{"compound": "η-Hf3N2", "method": "SevenNet-l3i5 (machine-learned potential)", "volume [Å³/atom]": 14}
{"compound": "Cl2CuLi", "space_group": "P4/mmm, tetragonal", "method": "PET-MAD-S 1.6 (machine-learned potential)", "elastic constant C44 [GPa]": 20.19}
{"compound": "Ca2O6PSb", "space_group": "Fm-3m, cubic", "system": "at 8 GPa", "method": "DFT (PBE)", "lowest optical phonon at the zone centre (negative if imaginary) [cm⁻¹]": -217.9}
{"compound": "C4HfSi3", "space_group": "P3m1, trigonal", "system": "on the lattice of TiSi3C4", "method": "SevenNet-0 (machine-learned potential)", "shear modulus (Hill average) [GPa]": 60.61, "Young's modulus (Hill average) [GPa]": 169.3, "elastic constant C11 [GPa]": 411.9, "elastic constant C12 [GPa]": 199.9, "elastic constant C13 [GPa]": 185.1, "elastic constant C33 [GPa]": 502.1}
{"compound": "Sn7Si5", "space_group": "P3m1", "system": "-2.4% uniaxial strain along [11-20]", "method": "DFT (PBEsol)", "lattice constant a [Å]": 4.257, "lattice constant c [Å]": 21.54, "density [g/cm³]": 4.858, "mean distance to the nearest neighbour [Å]": 2.579, "shortest distance from Sn to its first shell of neighbours [Å]": 2.585, "longest distance from Sn to its first shell of neighbours [Å]": 2.785}
{"compound": "In3Li", "space_group": "Pm-3m, cubic", "method": "r2SCAN+D3(BJ)-ATM", "volume [Å³/atom]": 22}
{"compound": "Cu2PbSe4Zr", "space_group": "Pm, monoclinic", "method": "PET-OMat-S (machine-learned potential)", "remark": "without LO-TO splitting", "highest zone-center phonon frequency [cm-1]": 206}
{"compound": "SZn", "space_group": "P3m1, trigonal", "system": "-2.4% uniaxial strain along [0001]", "method": "DFT (PBEsol)", "mean transverse strain [%]": 0.664}